{"compound": "Ca2LaGa2ZrSi2BO14", "space_group": "C2", "method": "DFT-HSE06", "computed least direct gap [eV]": 6.10, "density [g/cm³]": 4.41}
{"compound": "TcGa31Sn8Sb16Te7I", "space_group": "Cm", "system": "(100)-oriented surface", "method": "r2SCAN+rVV10", "remark": "may be polar", "surface energy [J/m²]": 0.64}